Simulation summary

Within r2SCAN meta-GGA, Nb3GaC2 (P63/mmc, #194) is found to have a single-crystal elastic constant C11 of 407 GPa, a single-crystal elastic constant C12 of 112 GPa, a single-crystal elastic constant C13 of 147 GPa, a single-crystal elastic constant C33 of 346 GPa and a single-crystal elastic constant C44 of 153 GPa.
LuAg2ScO4 (P-3m1, #164) was studied in r2SCAN meta-GGA, where its 3d-projected electron count per Sc site in the occupied bands equals 1.2, its normalized first moment of the occupied Sc 3d projected density of states about the VBM equals -3.13 eV, its 2p-projected electron count per O site in the occupied bands equals 5.0 and its normalized first moment of the occupied O 2p projected density of states about the VBM equals -2.85 eV.
Within r2SCAN meta-GGA, SrCu3 (Pmmn) is found to have a density of states at the Fermi energy of 0.36 per eV per atom.
KLiSO4 (Pna21, #33) was studied in r2SCAN meta-GGA, where its nearest-neighbour S–O distance equals 1.47 Å, its nearest-neighbour Li–O distance equals 1.90 Å and its nearest-neighbour K–O distance equals 2.74 Å.
Y4C (P-3m1) was studied in r2SCAN meta-GGA, where its magnetization M equals 0.3 μB per atom.
Within r²SCAN+rVV10, SeBr2Cl3F6 (C2/m) is found to have a Se 4p contribution to N(EF) in states per eV per Se atom of 0.00, a Br 4p contribution to N(EF) in states per eV per Br atom of 0.29, a Cl 3p contribution to N(EF) in states per eV per Cl atom of 0.21 and a F 2p contribution to N(EF) in states per eV per F atom of 0.00.
Within r2SCAN meta-GGA, Au3Zn7 (C2/m, #12) is found to have a calculated bandgap energy of 0.0 eV.
KTaVO5 (C2/c) was studied in r²SCAN+U, where its nearest-neighbour V–O distance equals 1.79 Å, its nearest-neighbour Ta–O distance equals 1.95 Å and its nearest-neighbour K–O distance equals 2.56 Å.
AgZnF3 (R-3, #148) was studied in HSE06 hybrid DFT, where its calculated bandgap energy equals 3.4 eV.
Within r2SCAN meta-GGA, MgCo4In6 (I-42m) is found to have a plasma energy of 1.17 eV, a root-mean-square Fermi velocity of 2.18 ×10⁵ m/s, a ρ0 × λ of 86.9 ×10⁻¹⁶ Ω m², an ωp,min of 1.07 eV, a largest principal plasma frequency of 1.35 eV and a ρλ product along the best axis of 65.8 ×10⁻¹⁶ Ω m².
LaAlGe (P-6m2, #187) was studied in r2SCAN meta-GGA, where its mean La Bader volume equals 24.2 Å³, its mean Al Bader volume equals 14.5 Å³ and its mean Ge Bader volume equals 32.3 Å³.
Ag2InGa6 (C2/m, #12) was studied in r2SCAN meta-GGA, where its Ag 4d contribution to N(EF) in states per eV per Ag atom equals 0.065, its In 5s contribution to N(EF) in states per eV per In atom equals 0.083, its In 5p contribution to N(EF) in states per eV per In atom equals 0.25, its Ga 4s contribution to N(EF) in states per eV per Ga atom equals 0.066 and its Ga 4p contribution to N(EF) in states per eV per Ga atom equals 0.32.
Within r2SCAN meta-GGA, ScMg2Au8 (C2/m, #12) is found to have a real part of the dielectric constant at a wavelength of 633 nm of -13 and an optical dielectric constant (imaginary part, 633 nm) of 20.
La2RhSi3 (P6/mmm, #191) was studied in r2SCAN meta-GGA, where its abs. cross section per particle volume (small sphere in water, 400–700 nm) equals 14 μm²/μm³ and its abs. cross section per particle volume (small sphere in water, 700–1350 nm) equals 5.7 μm²/μm³.
Within r2SCAN meta-GGA, Y4Pt3Si (Pmm2, #25) is found to have a density of states at the Fermi energy of 0.62 per eV per atom.
Within r²SCAN+U, MgMnO3 ilmenite is found to have a shear modulus G of 103 GPa, an elastic modulus of 260 GPa, a Poisson's ratio (μ) of 0.26, a volumetric mass density of 4.37 g/cc, a B of 180 GPa and a universal anisotropy index A^U of 0.08.
Na3SrEu2Sb2As (Amm2, #38) was studied in r²SCAN+rVV10, where its volume magnetization μ0M equals 0.62 T.
Within r2SCAN meta-GGA, CeTiO4 (P2/c) is found to have a nearest-neighbour Ti–O distance of 1.86 Å and a nearest-neighbour Ce–O distance of 2.25 Å.
La8PdAs3Te4 (R-3m) was studied in r²SCAN+rVV10, where its La 5d contribution to N(EF) in states per eV per La atom equals 0.74, its La 4f contribution to N(EF) in states per eV per La atom equals 0.077, its Pd 4d contribution to N(EF) in states per eV per Pd atom equals 0.078, its As 4s contribution to N(EF) in states per eV per As atom equals 0.002, its As 4p contribution to N(EF) in states per eV per As atom equals 0.065 and its Te 5s contribution to N(EF) in states per eV per Te atom equals 0.004.
PdZrF6 (Fm-3m, #225) was studied in r²SCAN shifted to the HSE06 gap, where its n∞ equals 1.49, its optical permittivity ε_opt equals 2.22, its refractive index n (λ = 589 nm) equals 1.51, its reciprocal dispersive power equals 35, its energy at which direct absorption first reaches 1 per micrometre equals 4.53 eV and its calculated absorption edge offset above Eg equals 0.00 eV.
Within r2SCAN meta-GGA, Na2Sr3NpO6 (C2/m, #12) is found to have a me* along a of 41 m₀.
Tc2O7 (Pbca, #61) was studied in r²SCAN+rVV10, where its E(VB) − E(VB−1) equals 0.00 eV.
Within r2SCAN meta-GGA, K2(O2)F2 (P21/c, #14) is found to have an atomic volume of 19 Å³/atom.
CaLaCu (I4mm) was studied in r²SCAN+rVV10, where its CIELAB lightness equals 81, its CIE a* equals -1, its colour coordinate b* equals 6 and its chroma in the CIE L*a*b* colour space equals 6.
Ba2Pd3PtIn4 (P-4m2) was studied in r2SCAN meta-GGA, where its real part of the dielectric constant at a wavelength of 633 nm equals -11 and its optical dielectric constant (imaginary part, 633 nm) equals 13.
Cs2KGaH6 (Fm-3m, #225) was studied in r²SCAN + spin-orbit coupling, where its energy separation of the spin-split valence bands equals 0.00 meV, its linear spin-splitting coefficient for holes equals 0.00 eV Å, its spin-splitting energy ΔE (CB) equals 0.00 meV and its spin-splitting coefficient αCB equals 0.00 eV Å.
La4Ga3Si (Pmm2, #25) was studied in r2SCAN meta-GGA, where its volume scaling exponent of the magnetic moment equals 0.54 and its B equals 53.0 GPa.
C10H9AgF3N3O3S (P-1) was studied in r²SCAN+rVV10, where its mean F Bader volume equals 14.7 Å³.
Within r2SCAN meta-GGA, Rh2PtGa (P4/mmm, #123) is found to have a single-crystal elastic constant C11 of 315 GPa, a single-crystal elastic constant C12 of 180 GPa, a single-crystal elastic constant C13 of 215 GPa, a single-crystal elastic constant C33 of 298 GPa, a single-crystal elastic constant C44 of 133 GPa and a single-crystal elastic constant C66 of 101 GPa.
Within r²SCAN+rVV10, Cs2Hg2SnCl4 (I4/mmm, #139) is found to have a real part of the dielectric constant at a wavelength of 633 nm of 2.4 and an optical dielectric constant (imaginary part, 633 nm) of 0.06.
SOCl2 (P21/c) was studied in r²SCAN+rVV10, where its calculated bandgap energy equals 3.9 eV.
Within r²SCAN+rVV10, TlGdZnS3 (Cmcm, #63) is found to have a nearest-neighbour Zn–S distance of 2.30 Å, a nearest-neighbour Gd–S distance of 2.76 Å and a nearest-neighbour Tl–S distance of 3.26 Å.